Calculated properties

methylated a-SiO2 representing SiOCH, with surface densities of 2.8 nm⁻² for Si-CH3 and 1.4 nm⁻² for OH, HfCl4 adsorbed on a full inhibitor layer of butylphosphonic acid (bound by BuPO3H2 + OH* → PC4H10O3* + H2O; 0.7 per nm²), 10 Pa gas pressure, 1.45 nm² cell / transition-state theory on HSE06-D3(BJ)//r2SCAN+rVV10 (remark: not checked against measurements; one patch of a glass that a learned potential made; the slab may have a lower form; with estimated vibrations) / log10 of the equilibrium fractional coverage by the intact molecule, ignoring reactions (250 °C): 0.0